tetragonal BeBa3N2O in P4/mmm; HSE06 hybrid DFT; C33 142.1 GPa; C44 5.93 GPa; Poisson's ratio (Voigt–Reuss–Hill average) 0.373
rhombohedral Ga3NiZrHf in R3m; DFT (PBEsol); near-Fermi-level density of states (DOS, window half-width ≈ 0.4 eV) 0.776 states/eV per atom; max. Γ phonon freq. (computed cell) 302.4 1/cm; energy of mixing ΔE_mix (reference states: Hf2NiGa3 and Zr2NiGa3, both in space group R-3m) 1.415 meV/atom
rhombohedral ZnB2GeO6 in R-3; AM05; formation enthalpy -2.1 eV/atom
Pt4Pd6LiAg in I4/mmm; r2SCAN+rVV10; formation enthalpy -0.1 eV/atom